First-principles data

orthorhombic Ba3ScCO3F7 in Cmcm, (0 1 0) slab, terminated by Sc over 4 F and 2 Ba by r2SCAN => energy of filled surface states above the top of the valence band 1.13 eV, energy separation of unfilled surface states below the conduction-band bottom 0.44 eV, scalar surface stress ½ Tr f (positive if tensile) -0.1 N/m
rhombohedral AgMgF3 (silver magnesium fluoride) in R-3c, (10-14) slab, terminated by F over AgMgF by r2SCAN => energy of filled surface states above the top of the valence band 0.33 eV, scalar surface stress ½ Tr f (positive if tensile) 0.9 N/m
triclinic CuC5N2H5I in P-1, (1 2 1) slab, terminated by H over I by r2SCAN+rVV10 => energy of filled surface states above the top of the valence band 0.11 eV, scalar surface stress ½ Tr f (positive if tensile) 0.0 N/m
triclinic MgV4O10 (magnesium vanadium oxide) in P-1, (0 1 -1) slab, terminated by O (out of VO) over V (out of VO) and O by r2SCAN+U => energy of filled surface states above the top of the valence band 0.53 eV, scalar surface stress ½ Tr f (positive if tensile) -0.5 N/m
monoclinic CaS3O10 in P21/c, (1 0 -1) slab, terminated by half a plane of O over half a plane of O, O, S3O2, CaO4, 2 O, CaO4, S3O2, O and 2 O by r2SCAN => energy of filled surface states above the top of the valence band 0.39 eV, scalar surface stress ½ Tr f (positive if tensile) 0.6 N/m
monoclinic Rb2U2O7 (rubidium uranium oxide) in P21/c, (0 0 1) slab, terminated by half a plane of O over O and O by r2SCAN => energy of filled surface states above the top of the valence band 0.35 eV, energy separation of unfilled surface states below the conduction-band bottom 0.51 eV, scalar surface stress ½ Tr f (positive if tensile) 0.6 N/m
rhombohedral ScTiO3 (scandium titanium oxide) in R-3, (0001) slab, terminated by Sc over 3 O by r2SCAN+U => energy of filled surface states above the top of the valence band 0.99 eV, scalar surface stress ½ Tr f (positive if tensile) -3.2 N/m
orthorhombic Sr3Cu2O5 (strontium copper oxide) in Immm, (1 1 0) slab, terminated by half a plane of O over Sr3Cu2O3 by r2SCAN => energy of filled surface states above the top of the valence band 0.34 eV, energy separation of unfilled surface states below the conduction-band bottom 0.19 eV, scalar surface stress ½ Tr f (positive if tensile) 0.6 N/m
rhombohedral Cr2O3 (chromium oxide) in R-3c, (0001) slab, terminated by Cr over 3 O by r2SCAN+U => energy of filled surface states above the top of the valence band 0.41 eV, energy separation of unfilled surface states below the conduction-band bottom 0.75 eV, scalar surface stress ½ Tr f (positive if tensile) -1.0 N/m
orthorhombic Sr3P4 (strontium phosphide) in Fdd2, (1 0 0) slab, terminated by P over P and 3 Sr by r2SCAN+rVV10 => energy of filled surface states above the top of the valence band 0.45 eV, scalar surface stress ½ Tr f (positive if tensile) -0.9 N/m
triclinic Gd3CuO6 (gadolinium copper oxide) in P-1, (0 1 -1) slab, terminated by half a plane of CuO2 over GdO by r2SCAN => energy of filled surface states above the top of the valence band 0.18 eV, scalar surface stress ½ Tr f (positive if tensile) -0.3 N/m
trigonal Al12CaSi4O27 in P-3, (10-10) slab, terminated by O over AlO, O and O by r2SCAN => energy of filled surface states above the top of the valence band 1.03 eV, energy separation of unfilled surface states below the conduction-band bottom 1.26 eV, scalar surface stress ½ Tr f (positive if tensile) 1.8 N/m
rhombohedral BaIrF6 (barium iridium fluoride) in R-3, (10-10) slab, terminated by F over half a plane of F and F by r2SCAN => energy of filled surface states above the top of the valence band 0.28 eV, scalar surface stress ½ Tr f (positive if tensile) 0.5 N/m
α-cristobalite SiO2 in P41212, (001) surface, ending in O over Si by r2SCAN => energy of filled surface states above the top of the valence band 1.58 eV, energy separation of unfilled surface states below the conduction-band bottom 0.27 eV, scalar surface stress ½ Tr f (positive if tensile) -0.4 N/m
SrMnSeO6 in P312, (0001) surface, ending in half a plane of Sr over 3 O by r2SCAN+U => energy of filled surface states above the top of the valence band 0.21 eV, scalar surface stress ½ Tr f (positive if tensile) -1.0 N/m
orthorhombic BaSnS3 (barium tin sulfide) in Pnma, (1 1 2) slab, terminated by 2 S over 2 S and Sn by r2SCAN+rVV10 => energy of filled surface states above the top of the valence band 0.25 eV, scalar surface stress ½ Tr f (positive if tensile) 0.3 N/m
Ruddlesden–Popper TiPrNaO4, (1 0 1) slab, terminated by O (out of TiO) over Ti (out of TiO) and 2 O by r2SCAN (remark: 4f levels left out) => energy of filled surface states above the top of the valence band 0.22 eV, energy separation of unfilled surface states below the conduction-band bottom 0.24 eV, scalar surface stress ½ Tr f (positive if tensile) 1.5 N/m
BaHfSi3O9 in P-6c2, (11-20) surface, ending in half a plane of Si2O4 over O by r2SCAN => energy of filled surface states above the top of the valence band 1.71 eV, energy separation of unfilled surface states below the conduction-band bottom 0.80 eV, scalar surface stress ½ Tr f (positive if tensile) 1.6 N/m
L-Ta3LiO8, (1 0 1) slab, terminated by 8 O over LiTa3 by r2SCAN => energy of filled surface states above the top of the valence band 0.83 eV, energy separation of unfilled surface states below the conduction-band bottom 0.29 eV, scalar surface stress ½ Tr f (positive if tensile) -0.8 N/m
trigonal Mg2SiO4 in P-3m1, (0001) slab, terminated by half a plane of Mg over O by r2SCAN => energy of filled surface states above the top of the valence band 0.55 eV, energy separation of unfilled surface states below the conduction-band bottom 2.40 eV, scalar surface stress ½ Tr f (positive if tensile) -3.7 N/m
monoclinic Ba2CdB2O6 in C2/m, (2 0 -1) slab, terminated by O over B by r2SCAN => energy of filled surface states above the top of the valence band 0.65 eV, scalar surface stress ½ Tr f (positive if tensile) 1.6 N/m
monoclinic Cd2UO5 (cadmium uranium oxide) in C2/c, (1 0 0) slab, terminated by O over Cd by r2SCAN => energy of filled surface states above the top of the valence band 0.20 eV, scalar surface stress ½ Tr f (positive if tensile) -0.6 N/m
C26H20N4O18Tb2 in P-1, (001) surface, ending in O (out of HO) over HN (out of H2N), H (out of H2N), C, C, H (out of HO) and C by r2SCAN+rVV10 (remark: 4f levels left out) => energy of filled surface states above the top of the valence band 1.07 eV, scalar surface stress ½ Tr f (positive if tensile) 0.2 N/m
monoclinic C4H6DyFO6 in C2/m, (1 1 -1) slab, terminated by half a plane of H4O2 over H by r2SCAN+rVV10 (remark: 4f levels left out) => energy of filled surface states above the top of the valence band 0.35 eV, scalar surface stress ½ Tr f (positive if tensile) 0.7 N/m
orthorhombic W3Y2O12, (0 1 1) slab, terminated by 2 O (out of 3 O) over W (out of WO), O (out of WO), O, O, O, O, O (out of 3 O), O, Y2W2, 6 O, Y2W2, O, 3 O, O, O, O, O, WO, WO, O, O, O, O, 3 O and O by r2SCAN => energy of filled surface states above the top of the valence band 0.51 eV, scalar surface stress ½ Tr f (positive if tensile) 0.5 N/m
monoclinic Y2AlCrO6 (yttrium aluminum chromium oxide) in P21/c, (1 1 -3) slab, terminated by O over 3 O by r2SCAN+U => energy of filled surface states above the top of the valence band 0.31 eV, energy separation of unfilled surface states below the conduction-band bottom 1.01 eV, scalar surface stress ½ Tr f (positive if tensile) 2.1 N/m
triclinic BiCoO5As in P-1, (0 1 0) slab, terminated by half a plane of O over Co by r2SCAN+U => energy of filled surface states above the top of the valence band 0.13 eV, energy separation of unfilled surface states below the conduction-band bottom 0.23 eV, scalar surface stress ½ Tr f (positive if tensile) -0.5 N/m
triclinic WTmO4Cl in P-1, (0 1 0) slab, terminated by Cl over O by r2SCAN (remark: 4f levels left out) => energy of filled surface states above the top of the valence band 0.14 eV, scalar surface stress ½ Tr f (positive if tensile) 0.4 N/m
monoclinic CaNb2O21P6 in C2/m, (1 1 -1) slab, terminated by half a plane of O over Ca by r2SCAN => energy of filled surface states above the top of the valence band 1.35 eV, scalar surface stress ½ Tr f (positive if tensile) 1.6 N/m
pinchite (Hg5O4Cl2), (1 3 0) slab, terminated by Cl (out of Hg2Cl) over Cl, HgO2, 2 O, Hg, 2 Hg (out of Hg2Cl) and 2 Hg by r2SCAN => energy of filled surface states above the top of the valence band 0.13 eV, scalar surface stress ½ Tr f (positive if tensile) 0.7 N/m
monoclinic CaGa4O7 (calcium gallium oxide) in C2/c, (1 0 0) slab, terminated by O over Ga by r2SCAN => energy of filled surface states above the top of the valence band 0.54 eV, energy separation of unfilled surface states below the conduction-band bottom 0.34 eV, scalar surface stress ½ Tr f (positive if tensile) -0.1 N/m
monoclinic Mn2O4B in P21/c, (1 1 -1) slab, terminated by O over OB by r2SCAN+U => energy of filled surface states above the top of the valence band 0.28 eV, energy separation of unfilled surface states below the conduction-band bottom 0.68 eV, scalar surface stress ½ Tr f (positive if tensile) 1.3 N/m